Computed values

Formula  Symmetry  Theory  Formation enthalpy [eV per atom]
ordered Ge₀.₅Sn₀.₅Se₀.₂₅Te₀.₇₅  P4/mmm  LDA  -0.15